DFT results

At the LC-ωPBE-D3(BJ)/SMD//B3LYP-D4 level, aqueous Si–Si hydrolysis of the silicon model cluster Si(SiH$_3$)$_2$(OH)–SiH$_3$ (+2 explicit H2O, pure H2O, direct, no adduct) (remark: this method missed its lab check; the change with temperature is unreliable) shows a log10 of the Eyring rate constant per bond (s⁻¹) in pure water at 80 °C of -8.6 and a log10 of the Eyring rate constant per bond (s⁻¹) in pure water at 160 °C of -6.3.
According to HSE06, O-site N in amorphous Ga-Zn mixed oxide ([Ga]:[Zn] = 2:1) (O site, d(Ga–O) = 1.81, 1.88 Å and d(Zn–O) = 1.99 Å in the defect-free cell) (remark: a learned potential made the glass; not checked against measurements, and a related check on crystals missed; the RPA puts such levels lower in energy; one site in one model) has a transition level (+1/−1) below E$_c$ of 1.32 eV.
According to transition-state theory on rev-vdW-DF2//r2SCAN+rVV10, the reaction Hf(NEtMe)4 → Hf(NEtMe)3* + NEtMe* (Hf(NEtMe)4 = tetrakis(ethylmethylamido)hafnium) at a full inhibitor layer of ethanol (bound by EtOH → C2H5O* + ½ H2; 4.7 per nm²), less one molecule per cell, on Cu (111), bare (cell footprint 1.48 nm², gas pressure set to 10 Pa) (remark: not checked against measurements; a product has no bond to the surface, and might desorb; from a constrained structure, not a true saddle; includes a rearrangement of the surface; the inhibitors move aside, over an unknown barrier; the product can fall back, so it assumes a further step that takes 1 s; with estimated vibrations) has a log10 of the net rate per site in s⁻¹ at 150 °C, for this reaction in the absence of competing ones of -4.5, a log10 of the net rate per site in s⁻¹ at 250 °C, for this reaction in the absence of competing ones of -6.5 and a log10 of the net rate per site in s⁻¹ at 350 °C, for this reaction in the absence of competing ones of -8.1.
At the r2SCAN-D4//ωB97X-D3(BJ) level, the gas-phase DEA reaction PO$_2$(OH) + e⁻ → PO(OH) + O⁻ (remark: not checked against measurements) shows a thermodynamic energy threshold E$_{thr}$ at 0 K of 3.63 eV.
At the PBEsol on rescaled r2SCAN geometries level, brittle cleavage along a (10$\bar{1}$0) sheet of As solutes occupying N lattice sites in AlN (No. 186) (WZ phase, As coverage of the plane 1.62 nm⁻² = 1 per 4 primitive surface cells, cell charge q = 0, interlayer distance at the cut 1.79 Å, both surfaces Al–N terminated) (remark: not checked against measurements; may depend on the slab's thickness) shows a relaxed ΔW$_{sep}$ per As atom (bulk-to-surface E$_{seg}$, negative if embrittling) of -3.71 eV, a change in relaxed work of separation ΔW$_{sep}$/W$_{sep}$,0 relative to the pure crystal of -20.4 % and a relaxed work of separation W$_{sep}$ (both surfaces combined) of 3.73 J m-2.
At the PBEsol on rescaled r2SCAN geometries level, a freestanding 1.06 nm thick membrane with (110) surface orientation, made of IrAl (No. 221) (5 layers of atoms, upper face decorated with ordered hydrogen adatoms (7.9 nm⁻²), J ∥ [1$\bar{1}$0], T = 300 K) (remark: not checked against measurements) shows a conductance per unit width in the ballistic limit (Fermi energy shifted by -0.2 eV) of 7.06 G₀/nm, a conductance per unit width in the ballistic limit (Fermi energy shifted by -0.1 eV) of 6.36 G₀/nm, a conductance per unit width in the ballistic limit (Fermi energy shifted by +0.1 eV) of 5.45 G₀/nm and a conductance per unit width in the ballistic limit (Fermi energy shifted by +0.2 eV) of 5.26 G₀/nm.
At the r2SCAN with HSE06 band edges + a hydrogenic model with r2SCAN's band mass level, the C$_{\mathrm{Zn}}$ defect in wurtzite ZnO (No. 186) (remark: the host's gap may be too narrow) shows a double donor level (+2/+1) above E$_v$ of 2.41 eV, a double donor level (+2/+1) below E$_c$ of 0.13 eV, a donor level (+1/0) above E$_v$ of 2.51 eV and a donor ionization energy (+1/0) of 0.03 eV.
According to B3LYP-D4/C-PCM with 12 explicit outer waters, the monoanion [Ge(C$_2$H$_4$NO$_2$)(OH)$_4$]⁻ in water solution (octahedral, singlet, ligand bound by 1 amine N and 1 carboxyl O; ligand, in any protonation state: glycinate) has a ⟨r(Ge–O_carboxyl)⟩ of 1.989 Å, a d$_{av}$(Ge–N_amine) of 2.086 Å, a mean Ge–OH bond distance of 1.880 Å, a count of donated hydrogen bonds to outer-sphere water of 4 and a H-bond count with outer waters (solute as acceptor) of 9.
At the transition-state theory on HSE06-D3(BJ)//r2SCAN+rVV10 level, the reaction O-H* + MoCl5 → O-MoCl4* + HCl at a full inhibitor layer of bis(dimethylamino)dimethylsilane (bound by SiMe2(NMe2)2 + H* → SiC4H12N* + C2H7N; 1.4 per nm²), less one molecule per cell, on Cu2O(100) with 5.6 bridging OH per nm² (a model of copper's native oxide) (1.43 nm² cell, gas at 10 Pa) (remark: not checked against measurements; its electronic state is in doubt; with estimated vibrations) shows a log10 of the net rate per site in s⁻¹ at 250 °C, for this reaction in the absence of competing ones of 4.1, a log10 of the net rate per site in s⁻¹ at 400 °C, for this reaction in the absence of competing ones of 4.1 and a log10 of the net rate per site in s⁻¹ at 550 °C, for this reaction in the absence of competing ones of 4.0.
According to r2SCAN-D4//ωB97X-D3(BJ), gaseous TaCl4I (name: tetrachloroiodotantalum) (remark: not checked against measurements) has a VIE of 9.64 eV, an adiabatic IE of 9.04 eV and an EA (adiabatic) of 2.52 eV.
According to HSE06 + Boltzmann transport with a constant relaxation time, SrPd$_2$Si$_2$ (No. 139) (r2SCAN lattice parameters and atomic positions) (remark: the same calculation in r2SCAN missed its lab check on Hall coefficients for a constant mean free path; a component's sign depends on the scattering that is assumed) has a weak-field ordinary Hall coefficient at 295 K with the magnetic field along the a axis of 0.979 ×10⁻¹⁰ m³/C, a 295 K low-field ordinary Hall coefficient (B along c, electrons negative, holes positive) of -0.339 ×10⁻¹⁰ m³/C and an ordinary Hall coefficient R$_0$ in the weak-field limit at 295 K, averaged over directions (negative for electron-like carriers) of 0.540 ×10⁻¹⁰ m³/C.
At the RPBE level, interstitial B at the (114)[1-10] symmetric tilt grain boundary in C11b WSi2 (one solute atom per 0.82 nm²) (remark: not checked against measurements) shows a segregation energy at the most stable site, relative to an interstitial site in bulk WSi$_2$ (negative = favourable) of -2.06 eV.
According to r2SCAN, N diffusing interstitially in RhSi (No. 62) (rate-limiting transition state for 3D diffusion, N with 2 Si and 2 Rh neighbors) has a Bader charge on N of -1.76 e and a Bader atomic volume of nitrogen of 10.2 Å^3.
According to r2SCAN+rVV10, the band of the antisymmetric Mo-F stretch of F bonded to Mo (mixed with the wag of NH2 bonded to Si; motion of the slab's own bonds; 5 modes per cell) at the reacting site before the step N-MoF5* + N2H4 → N-MoF4(NHNH2)* + HF (earlier: MoF6 binds at N-H and loses F as HF; one surface proton had also moved) on (0001) surface of β-Si$_3$N$_4$ bearing 6.0 NH$_2$ and 6.0 NH per square nanometer (lateral cell size 1.5 nm²) (remark: such values missed their lab check in r2SCAN+rVV10; less sure, as it couples to atoms that were held) has an intensity-weighted average harmonic wavenumber of 548 1/cm and a harmonic freq. (deuterated, H → D) of 520 1/cm.
At the CCSD(T)//PBE0-D3(BJ) level, the gas-phase reaction As(SMe)3 → As(SMe)2 + SMe (remark: not checked against measurements) shows a BDE at 298 K of 236.5 kJ/mol.
At the transition-state theory on r2SCAN+rVV10 level, the etch step *Ga + *OH + HCl(g) + H2O(g) → *Ga-Cl + H2O(g) + H2O(g) (HCl turning OH into H2O, with H2O as the proton's relay) on GaN(10$\bar{1}$0) surface with one OH on every surface Ga atom and one H on every surface N atom (periodic slab with a lateral area of 0.99 nm²) (remark: not checked against measurements; the products lie above the transition state) shows a log10 of the rate constant of crossing the barrier in s⁻¹ (from an intermediate, 25 °C) of 7.5, a log10 of the rate constant of crossing the barrier in s⁻¹ (from an intermediate, 250 °C) of 10.0 and a log10 of the rate constant of crossing the barrier in s⁻¹ (from an intermediate, 600 °C) of 11.4.
At the PBEsol level, substitutional Ti on the Pt site at the 1/2⟨110⟩ 60° dislocation in Pt (No. 225) (slip vector 1/2⟨110⟩ on (111), line sense along ⟨110⟩, one defect per 8.3 Å of dislocation length) shows a d$_{NN}$(Ti) in the bulk of 2.72 Å and a Lowdin charge of Ti, bulk of 0.36 e.
At the ωB97X-D3(BJ) level, gaseous ZnMe2(NCMe)⁺ (doublet, cation of: (acetonitrile)dimethylzinc) shows a highest spin population of a single coordinated methyl group from Hirshfeld analysis of 0.68 and a Hirshfeld spin population on the acetonitrile ligand of 0.01.
According to RPBE//rev-vdW-DF2, the reaction CH3CH* → CH3C* + H* on Al/Ni-terminated NiAl(110) (remark: not checked against measurements) has a Δ$_r$E for separately adsorbed species of -0.32 eV.
At the harmonic transition-state theory on rev-vdW-DF2 level, the reaction Ru(cymene)(tmm)* → Ru(cyclo[C(CH(CH3)2)CHCHC(CH2)CHCH])(tmm)* + H* on Ru(0001) precovered with 10.1 H per nm² (1.59 nm² cell, cymene: p-cymene, tmm: trimethylenemethane) (remark: this method missed its lab check on clean surfaces' barriers; the search may have missed a lower arrangement of the layer; may be too fast, as any rise to the separated fragments isn't counted) shows a log₁₀ of the forward rate constant k$_f$ (s⁻¹) at 200 °C of 12.1, a log₁₀ of the forward rate constant k$_f$ (s⁻¹) at 300 °C of 12.3 and a log₁₀ of the forward rate constant k$_f$ (s⁻¹) at 400 °C of 12.4.
According to optB88-vdW//rev-vdW-DF2, the reaction Rh(hfac)(CO)2* + O* → Rh(hfac)(CO)* + CO2* on Rh(111) (hfac: hexafluoroacetylacetonate) (remark: the same calculation in rev-vdW-DF2 missed its lab check; the saddle is only one stage's, and another may be higher; DFT didn't follow the whole path) has a reaction barrier referenced to the separately adsorbed reactants of 1.36 eV.
At the ωB97M-V//ωB97X-D3(BJ) level, gaseous RuOCl (name: chlorooxoruthenium) shows an O 2p contribution to the orbital occupied by the extra electron at the optimized anion geometry of 56 %, a Ru 4d contribution to the orbital occupied by the extra electron at the optimized anion geometry of 35 %, a Cl 3p contribution to the orbital occupied by the extra electron at the optimized anion geometry of 5 % and an RMS orbital radius of the additional electron in the relaxed negative ion of 1.6 Å.
According to rev-vdW-DF2, a 3-atom Pt cluster on Si(100)-(2×1), with one H on each dimer atom (lowest form found, including any reaction with the surface) (remark: the same calculation in r2SCAN+rVV10 missed its lab check; may include a change of the surface itself; it reacts with the surface, and a lower structure may well be missing) has an energy per atom to break the cluster up completely into isolated adatoms on the surface of 0.55 eV and an E$_{form}$ per atom (vs. bulk metal) of 0.36 eV.
At the rev-vdW-DF2 level, Ag_Ti in γ-TiAl(110) (Al termination, site depth 1.3 Å) (planes indexed using the cell with four atoms) shows a perpendicular height of silver measured from the outermost atoms of the clean surface of -0.90 Å, an off-site displacement of Ag of 0.41 Å, a shortest Ag–Al distance of 2.68 Å, a shortest Ag–Ti distance of 2.86 Å, an Ag Bader charge of -1.30 e and a maximum displacement of the host atoms of 0.10 Å.
At the PBE0-D3(BJ)/SMD//B3LYP-D4 level, the wet-etch step in which aqueous HF$_2$⁻ breaks the Si-N bond of the SiCN cluster model Si(CH$_3$)$_2$(NH$_2$)-NHSiH$_3$ (3 additional explicit H₂O, etchant at 1 mol L⁻¹, associative reaction path) (remark: this method missed its lab check) shows a Gibbs free energy of the reactant complex relative to the separated reactants at 25 °C of 10.8 kJ/mol, an activation free energy from the separated reactants to the first transition state (Si–F bond formation) at 25 °C of 59.4 kJ/mol, a ΔG(INT1, adduct) at 25 °C relative to separated reactants of -4.0 kJ/mol, a G$_{rel}$ of intermediate 2 (adduct, 25 °C, reference: reactants at infinite separation) of 65.6 kJ/mol and a ΔG$_{PC}$ relative to isolated reactants (T = 25 °C) of -15.0 kJ/mol.
At the r2SCAN on HSE06 geometries level, F on O's site next to a vacancy of N in Si2N2O (Cmc21) (charge -1, spin 1/2, about C1 symmetry, nucleus: Si with 1 O at 1.66 Å, 2 N at 1.78 to 1.81 Å and 1 Si at 2.52 Å, 3.01 Å from the atom with the most spin) (remark: the isotropic part lacks core polarization) shows an A$_{iso}$(²⁹Si) of 14.9 MHz and an A$_{dip}$(²⁹Si) (A∥ = A$_{iso}$ + 2A_dip) of -10.0 MHz.
At the DD-PBE0 on r2SCAN geometries level, an additional beryllium atom in the amorphous Al$_2$O$_3$ matrix (q = 0, ensemble mean over amorphous models, lowest-energy site in each) (remark: not checked against measurements; a learned potential made the glass) shows a solution energy with a gas-phase Be atom as reference of -2.94 eV.
According to r2SCAN ΔSCF on r2SCAN+rVV10 geometries, a C atom (in C3H7Si; bonded to 3 H and C) of reacted Si(nPr)Cl3 (split into C3H7Si (on Mo) and 3 × Cl (on Mo)) on bare (110)-oriented molybdenum surface (coverage 0.89 × 10¹⁴ cm⁻²) (remark: not checked against measurements; other products may be lower; the hole is probably overscreened in this small cell; a charge-transfer final state, so the main line may lie higher) has a core-level C 1s binding-energy shift (relative to C bonded to 3 H and C in gaseous Si(nPr)Cl3, after adding the adsorbate-free surface's work function) of -0.97 eV and a final-state (screening) part of the C 1s shift (relative to C bonded to 3 H and C in gaseous Si(nPr)Cl3, after adding the adsorbate-free surface's work function) of -1.03 eV.
At the r2SCAN level, an In atom (bonded to 5 O; 3.76 Å from the defect) at interstitial H (charge -1; as H on metal; nearest metals In at 1.8 Å, In at 2.3 Å, In at 2.4 Å, Zn at 2.7 Å and In at 3.4 Å) in amorphous In-Ga-Zn-O (In:Ga:Zn = 5:1:3) (remark: not checked against measurements; a learned potential made the glass; usually not the lowest form at this charge; includes a lasting rearrangement of the glass; without the cell's charged background, about 0.2 eV higher per unit of positive charge; with the core hole its sign may differ) shows an In 1s BE shift (initial state only) vs. mean In BE of the defect-free film of -0.23 eV and a ΔE$_B$(In 1s, initial state) with respect to the same site in the defect-free cell of -0.15 eV.
At the r2SCAN level, the (H$_{\mathrm{i}}$–H$_{\mathrm{i}}$) defect complex in polar orthorhombic HfO$_2$ (No. 29) (charge 0, C1 symmetry, local vibrational mode: the 3rd highest of 4, mainly a rattling of the whole H2 molecule) shows a KE(H)/KE(mode) for one of the defect's two H atoms of 0.50 and a fractional contribution to the mode's kinetic energy from the defect's other hydrogen atom of 0.41.
According to r2SCAN, one F atom replacing one O atom in amorphous In-Ga-Zn oxide (In:Ga:Zn atomic ratio 3:2:1) (O site coordinated by one Ga (1.88 Å), one Zn (1.98 Å) and two In (2.36, 2.58 Å) in the pristine host, Fermi level at CBM, relative to ½F$_2$ and ½O$_2$) (remark: a learned potential made the glass; not checked against measurements; one site in one model; includes a lasting rearrangement of the glass) has a formation energy in charge state -1 of 0.62 eV.
According to LDA, layered hexagonal (held flat) GaN with Lu on 16.7% of the cation sites (clamped to the wurtzite phase's (0001) plane at 0% biaxial strain, one quasi-random Ga40Lu8N48 cell) (remark: not checked against measurements) has an a of 3.238 Å and a unit-cell dimension along the c axis of 4.987 Å.